Simulation summary

According to HSE06, FePd4CoPt3 in Cm has a calculated band gap of 0.00 eV. According to PBEsol, zirconium at the niobium position (ZrNb) in Cr3Si-type Nb3Rh (substitution level 1/24) has a substitution energy of -0.07 eV. According to PBEsol, YRhGe in Pnma has an average DOS within approximately ±0.4 eV of the Fermi level of 0.523 states/eV per atom. At the HSE06 level, ScRh3B4 in P63/m shows an average DOS within approximately ±0.4 eV of the Fermi level of 0.129 states/eV per atom.